{"formula": "wurtzite GaN", "case": "Ni_Ga, charge 0, spin 3/2, about C3v symmetry, nucleus: Ga with 4 N at 1.95 Å, 5.18 Å from the atom with the most spin", "xc": "r²SCAN on HSE06 geometries", "remark": "the isotropic part lacks core polarization; in a test radical the isotropic part was over 25% off the all-electron value", "Fermi contact term for ⁶⁹Ga [MHz]": -1.72, "b(⁶⁹Ga) (axial hf term, A∥ = a + 2b) [MHz]": 0.02}
{"formula": "zinc-blende GaAs", "sg": "F-43m", "case": "F on As's site, charge +1, spin 1/2, about Cs symmetry, nucleus: Ga with 4 As at 2.45 to 2.46 Å, 4.04 Å from the atom with the most spin, mean of 2 alike", "xc": "r²SCAN on HSE06 geometries", "remark": "this charge is never the stable one; the isotropic part lacks core polarization; in a test radical the isotropic part was over 25% off the all-electron value", "Fermi contact term for ⁶⁹Ga [MHz]": 94.7, "b(⁶⁹Ga) (axial hf term, A∥ = a + 2b) [MHz]": 6.01}
{"formula": "beta-Ga2O3", "case": "Vac_Ga, charge +1, spin 1, on the Ga site with 4 O at a mean 1.84 Å, about C1 symmetry, nucleus: Ga with 6 O at 1.90 to 2.12 Å, 1.97 Å from the atom with the most spin", "xc": "PBEsol on HSE06 geometries", "remark": "a lower, rearranged state exists; the state is in doubt; the isotropic part lacks core polarization", "Fermi contact term for ⁶⁹Ga [MHz]": -45.1, "b(⁶⁹Ga) (axial hf term, A∥ = a + 2b) [MHz]": -0.35}
{"formula": "InGaZnO4", "sg": "P2/m", "case": "F on O's site next to interstitial F, Ga and Zn ordered in rows, charge +2, spin 1, on the O site with 2 Ga and 2 Zn at a mean 1.99 Å, about C1 symmetry, nucleus: Ga with 5 O at 1.87 to 2.07 Å, 1.94 Å from the atom with the most spin", "xc": "r²SCAN on HSE06 geometries", "remark": "the defect's images may have set the spin's place; the isotropic part lacks core polarization; in a test radical the isotropic part was over 25% off the all-electron value", "Fermi contact term for ⁶⁹Ga [MHz]": -33.5, "b(⁶⁹Ga) (axial hf term, A∥ = a + 2b) [MHz]": 0.41}
{"formula": "zinc-blende GaP", "sg": "F-43m", "case": "O_P, charge 0, spin 1/2, about C3v symmetry, nucleus: Ga with 3 P at 2.36 Å, with the most spin", "xc": "DD-PBE0 on HSE06 geometries", "remark": "the isotropic part lacks core polarization", "Fermi contact term for ⁶⁹Ga [MHz]": 1468, "b(⁶⁹Ga) (axial hf term, A∥ = a + 2b) [MHz]": 74.0}